Computed values

| Crystal | Space group | Theory | Hole eff. mass (b direction) [m₀] | Hole effective mass mh* at 21° from [001] [m₀] | Hole effective mass at 21° from the normal to the bc plane [m₀] |
|---|---|---|---|---|---|
| CuZn(OH)3Cl | P2_1/m, #11 | r2SCAN+rVV10 | 1.6 | 19 | 32 |